Simulation summary

DFT (r2SCAN) predicts that rock-salt NY [Fm$\bar{3}$m, No. 225] has a hole effective mass in the lightest direction of 0.51 m0, a m$_{h}$* along the heaviest direction of 0.51 m0, an abs(E$_{v}$↑ − E$_{v}$↓) of 0.00 eV, a splitting between the top two valence bands at the VBM of 0.00 eV and a ratio of the r2SCAN band gap to the average electron effective mass of 2.61 eV/mₑ. r2SCAN+rVV10 gives zinc-blende CdS a hole effective mass in the lightest direction of 0.86 m0, a m$_{h}$* along the heaviest direction of 0.86 m0, an abs(E$_{v}$↑ − E$_{v}$↓) of 0.00 eV and a splitting between the top two valence bands at the VBM of 0.00 eV. Experiment gives CdS (wurtzite, zincblende) a hole mass of 0.8 m_e (300 K).